Computed values

r2SCAN+rVV10 predicts that AgAuS [Cmcm] has a calculated E_gap of 0.48 eV.